DFT results

When AlH(CH3)* → AlH* + CH3* on Al/Ir-terminated IrAl(110) is calculated with optB88-vdW//rev-vdW-DF2 (remark: this method puts whole depositions too far uphill; a bond is so stretched that an adsorbate may be little more than its pieces), the reaction energy (each species adsorbed separately) is 0.81 eV. We ran ωB97M-V//ωB97X-D3(BJ) on the gas-phase electron–SiH3 collision process yielding the SiH2⁺ fragment ion, a neutral H atom and 2 free electrons (remark: not checked against measurements) and found that its thermochemical threshold energy at 0 K is 11.86 eV. We ran ωB97M-V//ωB97X-D3(BJ) on the reaction CrCl3(g) + e⁻ → CrCl2(g) + Cl⁻(g) (remark: not checked against measurements) and found that its thermochemical threshold energy at 0 K is -0.76 eV. We ran HISS on a C DB backed by three Si atoms near the interface of SiO2 with the polar faces of 4H-SiC, interface model 3 (at a depth of 0.9 Å in 4H-SiC, measured from interface 2 between its C face (000-1) and SiO2) (remark: one site in one model; the same calculation in HSE06 failed its lab check) and found that its effective correlation energy U (charge 0) is 2.35 eV. When a Cl atom (bonded to Si of the surface) of reacted BCl3 (split into CH3BCl2 (with CH3 from the slab, with no bond to the surface) and Cl (on Si)) on amorphous SiO2 surface with Si-CH3 species at an areal density of 4.1 nm⁻² (0.69 nm⁻² coverage) is calculated with PBEsol ΔSCF on r2SCAN+rVV10 geometries (remark: its lab check passed, but had no case like this; one small patch, and a learned potential made the glass; other products may be lower), the core-level Cl 2p3/2 binding energy (from the vacuum level of the adsorbate-free surface, calibrated to one measured line) is 204.84 eV. We ran DLPNO-CCSD(T)/CBS//B3LYP-D4 plus ωB97M-V/SMD solvation on the aqueous cleavage of the B-N bond of B(OH)2-NHSiH3 (a cluster model of SiBN) by F⁻ (3 further explicit waters, etchant at 1 mol/L, associative path) (remark: this method missed its lab check) and found that its Gibbs energy barrier at 25 °C (largest rise from the reactants or any minimum reached first) is 79.1 kJ/mol and its log10 of the Eyring rate per bond in s⁻¹ (25 °C, 1 mol/L of etchant) is -1.1. We ran transition-state theory on HSE06-D3(BJ)//r2SCAN+rVV10 on the etch step (*Ge)2GeCl2 → the surface without it + GeCl2(g) (GeCl2 leaving; once the site has reacted with 1 Cl2) on Ge(100)-(2×1), with one Cl on each dimer atom (1.28 nm² cell) (remark: r2SCAN+rVV10 missed its lab check on barriers; a lower path may exist; includes the strain of a crowded layer; the products lie above the transition state) and found that its log10 of the rate constant of crossing the barrier in s⁻¹ (25 °C) is -1.0, its log10 of the rate constant of crossing the barrier in s⁻¹ (250 °C) is 5.3 and its log10 of the rate constant of crossing the barrier in s⁻¹ (600 °C) is 8.7. When the 24 In atoms in a-InGaZnO4 at a low density of 5.53 g/cm³ (quenched sample no. 6, free of defects) is calculated with r2SCAN with semicore states (remark: such values missed their lab check, which had only other elements; a learned potential made the glass), the mean size of the quadrupole coupling C_Q of ¹¹⁵In (over all) is 216 MHz, the mean size of the quadrupole coupling C_Q of ¹¹⁵In (over the 3 bonded to 4 O) is 181 MHz, the mean size of the quadrupole coupling C_Q of ¹¹⁵In (over the 11 bonded to 5 O) is 229 MHz and the mean size of the quadrupole coupling C_Q of ¹¹⁵In (over the 10 bonded to 6 O) is 212 MHz.